First-principles data

| crystal | space group | system | functional | remark | result |
|---|---|---|---|---|---|
| Pb3ZrTi2O9 | Pmm2 | F substituting for O (site 2 of 6), 1 in 18 | PBEsol+U | doubtful | total spin magnetic moment of the cell 0.377 μB; maximum site-projected spin moment 0.187 μB |
| CdZnO2 | P3m1 | neutral F interstitial, 36-atom cell | PBEsol | doubtful | total spin magnetic moment of the cell 0.391 μB; maximum site-projected spin moment 0.017 μB |
| Ge₃Si₃N₈ | C2 | aluminum-on-germanium substitution (Al_Ge) (site 1 of 2), sublattice concentration 1/6 | PBEsol | doubtful | total spin magnetic moment of the cell 0.399 μB; maximum site-projected spin moment 0.074 μB |
| ilmenite-type nickel titanium oxide | - | indium-on-titanium substitution (In_Ti), sublattice concentration 1/8 | PBEsol | doubtful | total spin magnetic moment of the cell 15 μB |
| potassium lithium telluride KLiTe | P4/nmm | cobalt-on-lithium substitution (Co_Li), 12.5% Co doping, +1.5% biaxial strain in the (001) plane | PBEsol | - | total spin magnetic moment of the cell 2 μB; maximum site-projected spin moment 1.726 μB |
| Cd₆SSe₅ | Cm | neutral cadmium vacancy (V_Cd) (site 4 of 6), calculated in a cell of 24 atoms | LDA | doubtful | total spin magnetic moment of the cell 0.262 μB; maximum site-projected spin moment 0.069 μB |
| H₂NiO₂ | P-3m1 | neutral nickel vacancy (V_Ni), +0.75% biaxial strain in the (0001) plane, 45-atom supercell | rev-vdW-DF2 | - | total spin magnetic moment of the cell 14 μB; maximum site-projected spin moment 1.535 μB |
| beta-silicon nitride | P6₃/m | neutral nitrogen vacancy (V_N) (site 1 of 2), calculated in a cell of 42 atoms | LDA | - | total spin magnetic moment of the cell 1 μB; maximum site-projected spin moment 0.258 μB |
| tantalum vanadium oxide Ta₃VO₁₀ | Amm2 | hafnium-on-tantalum substitution (Hf_Ta) (site 3 of 3), sublattice concentration 1/9 | r²SCAN | - | total spin magnetic moment of the cell 1 μB; maximum site-projected spin moment 0.235 μB |
| sulvanite-type Cu3TaSe4 | P-43m | neutral Ta vacancy, 32-atom cell | PBE | - | total spin magnetic moment of the cell 0.997 μB; maximum site-projected spin moment 0.114 μB |
| magnesium cadmium zinc oxide MgCdZn₂O₄ | P3m1 | neutral magnesium vacancy (V_Mg), calculated in a cell of 32 atoms | PBEsol+D3(BJ) | doubtful: the moment doesn't fit the electron count, so bands are partly filled on this k-mesh | total spin magnetic moment of the cell 1.8 μB; maximum site-projected spin moment 0.352 μB |
| wurtzite silver(I) bromide | - | tellurium-on-bromine substitution (Te_Br), sublattice concentration 1/24 | PBEsol | doubtful | total spin magnetic moment of the cell 0.326 μB; maximum site-projected spin moment 0.050 μB |